Simulation summary

Mg2Cu4Dy2Sr2S9 [C2/m] by DFT (r2SCAN) => E_f -1.6 eV per atom
BeIr2SrB [I4mm] by DFT (r2SCAN) => E_f -0.6 eV per atom
TaHf [P4/nmm] by DFT (r2SCAN) => E_f 0.1 eV per atom
FeCa2O3I [P4/nmm] by r2SCAN+rVV10 => E_f -2.4 eV per atom
ScNi4As2 [R-3m] by DFT (r2SCAN) => E_f -0.5 eV per atom
Sc2CaSiS2 [Cmcm] by DFT (r2SCAN) => E_f -1.8 eV per atom
WTa2Cu8S12 [I-42m] by r2SCAN+rVV10 => E_f -0.6 eV per atom
W6La4O23Te [P1] by hybrid DFT (HSE06) => E_f -2.6 eV per atom
BeV2Ta3Si3 [Pnma] by DFT (r2SCAN) => E_f -0.5 eV per atom
MoNbS [P4/nmm] by r2SCAN+rVV10 => E_f -0.6 eV per atom
Ca3Sn2Se5 [I4/mmm] by r2SCAN+rVV10 => E_f -1.6 eV per atom
V2TiO7 [C2] by DFT (r2SCAN) => E_f -2.7 eV per atom